[HISS] rhombohedral ordered Cd0.4Zn0.6Se0.2Te0.8 (R3m, No. 160): computed E_gap = 1.75 eV
[HSE06] hexagonal dinickel germanide (P63/mmc, No. 194), +1% (11-20) biaxial strain, out-of-plane dimension fixed: computed E_gap = 0.00 eV
[LDA] AgAsSe2 (R3m), on the lattice of NaAsSe2: computed E_gap = 0.00 eV; vs lab value: unstrained AgAsSe2 (rocksalt (B1), Fm-3m): band gap 0.9 eV
[LDA] rhombohedral ordered In0.5Ga0.5S (R3m, No. 160): computed E_gap = 0.91 eV
[HSE06] tetragonal HfPt4 (I4/m, No. 87), cell parameters taken from VPt4: computed E_gap = 0.00 eV
[HLE16] rhombohedral ordered Mg0.5Zn0.5S0.75Se0.25 (R3m, No. 160): computed E_gap = 3.24 eV
[PBEsol] rhombohedral SrBiSbSnO6 (R3, No. 146): computed E_gap = 2.32 eV
[PBEsol+SOC] full-Heusler TaFe2Al (Fm-3m) (remark: doubtful: the gap is so narrow that the bands may be crossed or inverted): computed E_gap = 0.11 eV
[GW (G₀W₀@r²SCAN)] rutile tin dioxide: computed E_gap = 3.02 eV; vs lab value: band gap 3.5 eV (approximate)
[LDA] Ni6BiSb (Cmmm): computed E_gap = 0.00 eV
[HISS] Ga2Al4N3As3 (Cm), +1.6% uniaxial strain along [100] (remark: doubtful: this method may have relaxed the cell to another structure than the given one): computed E_gap = 1.19 eV
[TPSS] HfRuRhGa (F-43m): computed E_gap = 0.00 eV